Within HSE06 hybrid DFT, Mg₂SrBaSeS₃ (space group Pmm2) (remark: doubtful: it includes the strain energy of another functional's geometry) is found to have an energy of mixing ΔE_mix (reference states: Ba₂Mg₂SeS₃ and Sr₂Mg₂SeS₃, both in space group Pmm2) of 10.05 meV/atom.